First-principles data

compound  symmetry  theory  remark  energy of mixing ΔE_mix (reference states: HfTiSnS6 and ZrTiSnS6, both in space group Cm) [meV atom⁻¹]
Hf1 S12 Sn2 Ti2 Zr1  #1  HSE06+D3(BJ)  doubtful: it includes the strain energy of another functional's geometry  0.100